Computed values

- solid Si2H6O (SMILES [SiH3]O[SiH3]), molecular solid, SG P212121, 4 f.u./primitive cell: rev-vdW-DF2 density 1.178 g/cm^3, minimum lattice parameter, min(a, b, c) 4.559 angstrom, intermediate unit cell dimension 7.630 angstrom, largest unit cell dimension 12.684 angstrom, Γ-point frequency of the lowest optical branch 38 1/cm
- bare Mo(110) surface, bis(ethylcyclopentadienyl)ruthenium adsorbed on a full inhibitor layer of bis(dimethylamino)dimethylsilane (bound by SiMe2(NMe2)2 → SiC6H17N2* + ½ H2; 2.0 per nm²), A = 1.54 nm² per cell: transition-state theory on r²SCAN+rVV10 (remark: not checked against measurements; with estimated vibrations) Arrhenius Ea for molecular desorption at 250 °C 0.68 eV, log10 of the attempt frequency for molecular desorption in s⁻¹ at 250 °C 18.2, common logarithm of k_des in s⁻¹ for the molecularly adsorbed species leaving intact at 150 °C 10.2, common logarithm of k_des in s⁻¹ for the molecularly adsorbed species leaving intact at 250 °C 11.7, common logarithm of k_des in s⁻¹ for the molecularly adsorbed species leaving intact at 350 °C 12.8
- Ti in P63/mmc, randomly placed Si atoms on Ti sites, 3.1 per 100 lattice sites: PBEsol d_min(Si–Si) 2.97 angstrom, minimum Si–Ti nearest-neighbor distance 2.66 angstrom, d_min(Ti–Ti) 2.71 angstrom
- the gas-phase reaction GeH3(NMe2) → GeH4 + MeN=CH2: PBE0-D3(BJ) magnitude of the imaginary frequency at the transition state 1032 1/cm, internuclear distance of the partially broken C-H bond in the activated complex 1.399 angstrom, internuclear distance of the partially broken Ge-N bond in the activated complex 2.250 angstrom, forming Ge-H bond length in the transition state 1.756 angstrom
- rutile TiO2 in P42/mnm, vacancy of O next to a vacancy of Ti, charge -1, spin 1/2, about C1 symmetry, nucleus: O with 3 Ti at 1.95 to 1.98 Å, 2.45 Å from the atom with the most spin: PBEsol on HSE06 geometries (remark: this charge is never the stable one) isotropic hyperfine parameter a for ¹⁷O -16.9 MHz, ¹⁷O anisotropic HFCC A_aniso (A∥ = A_iso + 2A_aniso) -25.7 MHz, ¹⁷O quadrupolar coupling constant CQ 1.59 MHz, ∫(ρ↑ − ρ↓) dV over the atom's Voronoi cell 0.164 electrons
- bare β-Si3N4 (0001) surface, reacted AlMe2Cl (split into Al (on N), 2 × CH3 (on Si) and Cl (on Si)), surface coverage 0.67 nm⁻²: r²SCAN on r²SCAN+rVV10 geometries (remark: the surface is metastable, as it has a lower form; other products may be lower) E_vac(with adsorbate) − E_vac(without adsorbate) -0.32 eV
- methyl-terminated amorphous SiO2 with residual OH (2.8 Si-CH3 and 1.4 OH per nm²), a model of SiOCH, reaction C3H9Si* + H2O → C3H10OSi + H* at a full inhibitor layer of (dimethylamino)trimethylsilane (bound by SiMe3(NMe2) + H* → SiC3H9* + C2H7N; 0.7 per nm²), cell footprint 1.45 nm², gas pressure set to 10 Pa: transition-state theory on optB88-vdW//r²SCAN+rVV10 (remark: r2SCAN+rVV10 missed its lab check on layers' densities and losses; one patch of a glass that a learned potential made; the slab may have a lower form) log10 of the net rate per site in s⁻¹ at 150 °C, for this reaction in the absence of competing ones -13.2, log10 of the net rate per site in s⁻¹ at 250 °C, for this reaction in the absence of competing ones -10.7, log10 of the net rate per site in s⁻¹ at 350 °C, for this reaction in the absence of competing ones -9.0, log10 of the net rate per site in s⁻¹ at 450 °C, for this reaction in the absence of competing ones -7.8
- the aqueous cleavage of the Si-O bond of Si(OSiH3)2(CH3)-OSiH3 (a cluster model of a low-k organosilicate) by HF with acetic acid, 3 further explicit waters, etchant at 1 mol/L, its parts already together, associative path: LC-ωPBE-D3(BJ)/SMD//B3LYP-D4 (remark: this method missed its lab check) free energy of the pre-reaction complex with respect to the isolated reactants at 25 °C 29.4 kJ mol⁻¹, ΔG(separated reactants → TS1) for Si-F formation with 2 H transfers at 25 °C 73.9 kJ mol⁻¹, relative Gibbs energy of intermediate 1 (adduct, 25 °C, separated reactants = 0) 67.0 kJ mol⁻¹, ΔG(separated reactants → TS2) at 25 °C (H transfer) 69.2 kJ mol⁻¹, free energy of intermediate 2 (an adduct) with respect to the isolated reactants at 25 °C 52.6 kJ mol⁻¹, Gibbs free energy change from the separated reactants to the product complex at 25 °C 24.1 kJ mol⁻¹
- bare Ir(111), C atom (bonded to 3 H and N; one of 10 alike) of intact adsorbed Ta(NMe2)5, coverage 0.98 per nm²: r²SCAN+rVV10 (remark: partly dissociated, with a bond stretched by over 18%) d_min(C–H) 1.09 angstrom, largest bonded C–H distance 1.10 angstrom, bonded C–N distance 1.45 angstrom, vertical distance above the highest heavy atom of the adsorbate-free surface 5.5 angstrom
- clean TiN(100) slab, C atom (bonded to 3 H and Al; one of 2 alike) of intact adsorbed AlMe2(OiPr), surface coverage 0.86 nm⁻²: PBEsol ΔSCF on r²SCAN+rVV10 geometries (remark: not checked against measurements; the hole is probably overscreened in this small cell) C 1s binding energy shift relative to C bonded to 3 H and Al in gas-phase dimethylaluminum isopropoxide, after adding the work function of the adsorbate-free surface -2.28 eV
- AlH2F adsorbed on Al-terminated γ-TiAl(110): RPBE//rev-vdW-DF2 (remark: the same calculation in rev-vdW-DF2 missed its lab check; a bond is so stretched that an adsorbate may be little more than its pieces) ΔE_ads (negative for stable adsorption) -1.54 eV, reaction energy of formation from solid aluminum, gaseous HF and gaseous H2 -1.96 eV
- non-crystalline Ta2O5 with 4.7 surface OH groups per square nanometer, reaction O-H* + MoO2Cl2 → O-MoO2Cl* + HCl at a full inhibitor layer of (dimethylamino)trimethylsilane (bound by SiMe3(NMe2) + H* → SiC3H9* + C2H7N; 3.9 per nm²), A = 1.27 nm² per cell: HSE06-D3(BJ)//r²SCAN+rVV10 (remark: not checked against measurements; from a constrained structure, not a true saddle; one patch of a glass that a learned potential made; the constraint may raise the top; the slab has a lower form; the true top may be higher) ETS relative to the separated reactants 2.07 eV, ΔE‡ (from the adsorbed state) 2.61 eV, transition-state energy difference between the inhibited and uninhibited surfaces (inhibited − uninhibited, each at its best site) 3.45 eV
- the gas-phase dissociative electron attachment e⁻ + SiH3(NHtBu) → SiH2(NHtBu) + H⁻: PBE0-D3(BJ)//ωB97X-D3(BJ) (remark: not checked against measurements) thermodynamic threshold energy at 0 K 3.02 eV
- tetragonal YC2: RPBE (remark: not checked against measurements) combined area of the spin-up and spin-down Fermi surfaces 28.4 Å⁻², ⟨vF⟩ 9.93 ×10⁵ m/s, density of states at the Fermi level 0.267 states/(eV atom)
- clean AlN(0001)-2×2 with Al adatoms, reaction N2H4(g) → N2H3* + H* (dissociative adsorption; N2H3 goes to the Al rest atom and H to the Al adatom) at an adatom and the nearest rest atom (bare Al and bare Al), 1.00 nm² cell: transition-state theory on r²SCAN+rVV10 (remark: this method missed its lab check on barriers) lg(k/s⁻¹), adsorbed state → TS, at 1100 °C 11.4, lg(k/s⁻¹), adsorbed state → TS, at 1350 °C 11.8, lg(k/s⁻¹), adsorbed state → TS, at 1600 °C 12.0
- hydroxylated α-Al2O3(0001), with 15.3 bridging OH per nm², C atom (in C4H12NSi; bonded to N and 3 C) of the adsorbed product of the step O-H* + SiH2(NHtBu)2 → O-SiH2(NHtBu)* + tBuNH2, coverage 0.73 per nm²: r²SCAN+rVV10 (remark: the product may have lower forms) bonded C–N distance 1.47 angstrom, d(C–C) 1.53 angstrom, vertical distance above the highest heavy atom of the adsorbate-free surface 3.5 angstrom
- gaseous SOI2, name: diiodooxosulfur: ωB97M-V//ωB97X-D3(BJ) I 5p contribution to the hole orbital after ionisation without geometry relaxation 49 %, O 2p contribution to the hole orbital after ionisation without geometry relaxation 27 %, S 3p contribution to the hole orbital after ionisation without geometry relaxation 15 %, S 3s contribution to the hole orbital after ionisation without geometry relaxation 6 %, root-mean-square orbital radius r_rms of the electron removed by vertical ionization 2.2 angstrom
- one Li adatom on unsupported graphene with a tri-vacancy: RPBE on r²SCAN+rVV10 geometries (remark: the same calculation in r2SCAN+rVV10 missed its lab check) adsorption energy at the most stable site, relative to the isolated atom (positive = bound) 2.96 eV, ETS (through-sheet penetration, free atom = 0) -2.47 eV, energy at the most stable site relative to an adatom on the pristine sheet -1.93 eV, energy at the through-sheet saddle point with respect to an adatom on the defect-free sheet -1.44 eV
- an isolated pair of neutral P and Re atoms, lowest electronic state found, relative to the separate atoms: scalar-relativistic Hartree-Fock (remark: not checked against measurements) interaction energy at a separation of 0.25 Å 10428.4 eV, interaction energy at a separation of 0.3 Å 6650.4 eV, interaction energy at a separation of 0.35 Å 4456.1 eV, interaction energy at a separation of 0.4 Å 3098.3 eV, interaction energy at a separation of 0.45 Å 2195.4 eV, interaction energy at a separation of 0.5 Å 1579.5 eV
- clean Al(110) surface after uptake of 4.4 N atoms/nm², reaction 1/2 N2(g) → N(surface), surface area of 0.90 nm² per cell: RPBE//r²SCAN+rVV10 (remark: r2SCAN+rVV10 missed its lab check; a rebuilt layer, which a real surface needn't reach) mean energy change of the reaction on going from zero to this coverage -1.04 eV, mean reaction energy between 2.2 nm⁻² and this coverage -1.26 eV
- Pca21-phase Hf0.5Zr0.5O2 doped with 6.25% La and 6.25% Al (cation-site basis) and containing 3.12% compensating O vacancies (O-site basis), fully relaxed, single Hf14Zr14La2Al2O62 SQS: r²SCAN+rVV10 (remark: the polar phase is strongly distorted) Z*(La), mean 4.22 e, Z*(Hf), mean 5.14 e, Z*(Zr), mean 5.27 e, Z*(Al), mean 3.35 e, Z*(O), mean -2.60 e
- the gas-phase reaction Al(tBu)3 → Al(tBu)2 + tBu: a collision-limit estimate on ωB97M(2)//PBE0-D3(BJ) (remark: not checked against measurements) maximum possible log10 k∞ at 200 °C, k∞ in s⁻¹ -10.1, maximum possible log10 k∞ at 300 °C, k∞ in s⁻¹ -4.7, maximum possible log10 k∞ at 400 °C, k∞ in s⁻¹ -0.9
- Ag2LaSi2 in I4/mmm, r²SCAN geometry: LAK + Boltzmann transport with a constant mean free path (remark: the same calculation in r2SCAN missed its lab check) ordinary RH (B ∥ a, B → 0, 295 K) 4.69 ×10⁻¹⁰ m³/C, ordinary weak-field Hall coefficient at 295 K with the field along the c axis (negative for electron-like carriers) 1.32 ×10⁻¹⁰ m³/C, orientationally averaged weak-field ordinary Hall coefficient at 295 K 3.57 ×10⁻¹⁰ m³/C
- Cu2O(100) with 5.6×10¹⁴ cm⁻² bridging OH (copper native oxide model), reaction O-H* + MoCp2H2 → O-MoH2(C5H5)* + CpH (with that O pulled off the surface; MoCp2H2 = bis(cyclopentadienyl)dihydridomolybdenum), cell footprint 1.43 nm², gas pressure set to 10 Pa: transition-state theory on rev-vdW-DF2//r²SCAN+rVV10 (remark: this method missed its lab check on sticking probabilities; other bonds change too; with estimated vibrations) log10 of the net rate per site in s⁻¹ at 150 °C, for this reaction in the absence of competing ones -13.9, log10 of the net rate per site in s⁻¹ at 250 °C, for this reaction in the absence of competing ones -11.5, log10 of the net rate per site in s⁻¹ at 350 °C, for this reaction in the absence of competing ones -9.8, log10 of the net rate per site in s⁻¹ at 450 °C, for this reaction in the absence of competing ones -8.6
- gas-phase dissociative ionization e⁻ + MeCH=NH → CH3CNH⁺ + H + 2 e⁻, parent molecule: ethanimine: PBE0-D3(BJ)//ωB97X-D3(BJ) thermodynamic threshold energy at 0 K 10.21 eV
- bare Ru(0001) surface, reaction AlMe3 → AlMe2* + Me* (AlMe3 = trimethylaluminium) at a full inhibitor layer of aniline (bound by aniline → C6H6N* + ½ H2; 1.9 per nm²), less one molecule per cell,, cell footprint 1.57 nm², gas pressure set to 10 Pa: transition-state theory on rev-vdW-DF2//r²SCAN+rVV10 (remark: not checked against measurements; other bonds change too; with estimated vibrations) log10 of the net rate per site in s⁻¹ at 150 °C, for this reaction in the absence of competing ones 4.5, log10 of the net rate per site in s⁻¹ at 250 °C, for this reaction in the absence of competing ones 4.4, log10 of the net rate per site in s⁻¹ at 350 °C, for this reaction in the absence of competing ones 4.4
- polar orthorhombic (Pca21) HfO2 with Sc on 6.25% of the cation sites and W on 3.12% of the cation sites, stress-free, one quasi-random Hf29Sc2WO64 cell: r²SCAN+rVV10 Z*(Sc), mean 4.04 e, Z*(Hf), mean 5.22 e, Z*(W), mean 6.65 e, Z*(O), mean -2.60 e
- (Pb, Ta) co-doped rutile TiO2 with 1 Pb and 2 Ta on Ti sites in 8 formula units, energetically most favorable arrangement found, stress-free monoclinic cell (Cm), referred to ideal rutile axes with a ≤ b: r²SCAN+rVV10 (remark: this method missed its lab check; the cell is polar, so this may be a frozen ferroelectric's response; undoped rutile TiO2 comes out much too soft) soft-mode frequency ωs in the a direction 208 1/cm, frequency of the soft mode polarized along b 208 1/cm, soft TO mode frequency for E ∥ c 97 1/cm, a-axis soft-mode contribution normalized to the a-axis ionic dielectric constant 0.33, relative weight of the soft mode in the phonon part of the permittivity (E ∥ b) 0.33, relative weight of the soft mode in the phonon part of the permittivity (E ∥ c) 0.10
- bare Co(0001) surface, tricarbonyl(2,3-dimethylbutadiene)ruthenium adsorbed, A = 0.84 nm² per cell: r²SCAN+rVV10 d(C_ads–Co_surf), shortest 1.86 angstrom, d(Ru_ads–Co_surf), shortest 2.58 angstrom, d(O_ads–Co_surf), shortest 2.15 angstrom, maximum relative elongation of the molecule's Ru–C bonds on adsorption 13 %, Bader charge of the adsorbate -1.45 e
- a-MoO3 surface (4.1 OH nm⁻²) representing the native oxide of molybdenum, reaction O-H* + Hf(OiPr)4 → O-Hf(OiPr)3* + iPrOH (Hf(OiPr)4 = tetraisopropoxohafnium), cell footprint 1.46 nm², gas pressure set to 10 Pa: transition-state theory on rev-vdW-DF2//r²SCAN+rVV10 (remark: this method missed its lab check on sticking probabilities; an upper limit; includes a rearrangement of the surface; no saddle was found; one patch of a glass that a learned potential made; with estimated vibrations) log10 of the net rate per site in s⁻¹ at 150 °C, for this reaction in the absence of competing ones 4.1, log10 of the net rate per site in s⁻¹ at 250 °C, for this reaction in the absence of competing ones 4.1, log10 of the net rate per site in s⁻¹ at 350 °C, for this reaction in the absence of competing ones 4.0, log10 of the net rate per site in s⁻¹ at 450 °C, for this reaction in the absence of competing ones 3.9
- amorphous SiBCN with 8% H (modelled as Si28B24N54C8H10), reaction B-C + H2O → B-OH + H-C of one molecule with one B-C bond, at one 1.42 Å bond picked for a low transition state, with the attacked B bonded to 1 N and 1 C, and the leaving C to 1 B and 2 Si at angles of 117° and 125° to the bond: rev-vdW-DF2 on r²SCAN+rVV10 geometries (remark: the same calculation in r2SCAN+rVV10 missed its lab check on reaction energies; the glass is a bond-switching model; this glass's gap and easiest reactions may be those of defects; the molecule splits at another bond first; the attacked bond doesn't fully break) E(product) − E(empty glass) − E(free molecule) -2.06 eV
- S substituting for Si at the coincidence interface of tetragonal MoSi2(110) with bcc Ta(110), 1 solute per 1.06 nm², 3:7 surface unit cell match, twist angle 24.7°, Ta strain 1.4% and -3.1%: RPBE (remark: the same calculation in r2SCAN missed its lab check; an idealized interface, with no sites tried inside the Ta; the conductor would break within itself first) Rice-Wang change in work of separation per solute atom, solute on the Ta fracture surface (negative if embrittling) -2.98 eV